Calculated properties

compound & space group & case & method & remark & result \\
\hline
TaN & P-6m2 & Ge migration by the interstitial mechanism & r²SCAN & not checked against measurements & migration barrier within the (001) plane 3.83 eV; upper bound on the migration barrier for three-dimensional diffusion 5.54 eV; solution energy at the highest saddle point, relative to bulk Ge 14.02 eV; relative energy of the true interstitial configuration, referenced to the most stable configuration with the atom on a host site 2.96 eV; E$_m$ for the direct interstitial mechanism, solute never residing on a host site 1.62 eV \\
Hf & P63/mmc & Ta migration by the vacancy mechanism, on Hf's site, paired with a vacancy of Hf & r²SCAN & not checked against measurements & migration barrier within the (001) plane 1.10 eV; upper bound on the migration barrier for three-dimensional diffusion 1.22 eV; peak energy of the highest impurity–vacancy exchange step, measured from the most strongly bound impurity–vacancy pair 1.10 eV; solute–vacancy binding energy (positive = attractive) 0.10 eV \\
TiAlN2 & I41/amd & Mg migration by the interstitial mechanism, an ordered alloy & optB86b-vdW on r2SCAN geometries & not checked against measurements; a lower, disordered structure isn't counted & activation energy for migration in the [001] direction 1.43 eV; barrier to long-range 3D migration 1.43 eV; solution energy at the highest saddle point, relative to bulk Mg 9.61 eV; relative energy of the true interstitial configuration, referenced to the most stable configuration with the atom on a host site 1.13 eV; E$_m$ for the direct interstitial mechanism, solute never residing on a host site 0.30 eV \\
diffusion of the Cu vacancy along the Σ5 (310)[001] symmetric tilt grain boundary in θ-CuAl2 & - & - & RPBE & not checked against measurements & migration barrier E$_m$, [001] direction 0.92 eV; migration barrier E$_m$, [1$\bar{3}$0] direction 1.70 eV; minimum migration barrier over directions, relative to the bulk value 0.26 eV; migration barrier in the easiest direction minus the bulk's, plus the segregation energy 0.00 eV \\
ZrC & Fm-3m & Os migration by the vacancy mechanism, on C's site, paired with a vacancy of C & optB86b-vdW on r2SCAN geometries & not checked against measurements; activation energies built on it missed their lab check & barrier to long-range 3D migration 2.25 eV; peak energy of the highest impurity–vacancy exchange step, measured from the most strongly bound impurity–vacancy pair 2.24 eV \\
diffusion of the pair of substitutional Cu and a vacancy on Al sites along the Σ5 (310)[001] symmetric tilt grain boundary in L12 Al3Sc & - & - & RPBE & not checked against measurements & migration barrier E$_m$, [001] direction 1.12 eV; migration barrier E$_m$, [1$\bar{3}$0] direction 2.01 eV; minimum migration barrier over directions, relative to the bulk value 0.12 eV; migration barrier in the easiest direction minus the bulk's, plus the segregation energy -1.34 eV \\
diffusion of the interstitial H along the (113) twin boundary in C54 TiSi$_2$ & - & with a the shortest axis and c the longest & GGA-PBEsol & not checked against measurements & migration barrier E$_m$, [1$\bar{1}$0] direction 0.90 eV; migration energy in the plane, orthogonal to [1$\bar{1}$0] 0.90 eV; minimum migration barrier over directions, relative to the bulk value 0.46 eV; migration barrier in the easiest direction minus the bulk's, plus the segregation energy -0.14 eV \\
NbB2 & P6/mmm & Au migration by the interstitial mechanism & r²SCAN & not checked against measurements; the ideal crystal is unstable in this method; a lower path may be missing & migration barrier within the (001) plane 4.08 eV; upper bound on the migration barrier for three-dimensional diffusion 4.70 eV; solution energy at the highest saddle point, relative to bulk Au 13.04 eV; E$_m$ for the direct interstitial mechanism, solute never residing on a host site 0.11 eV \\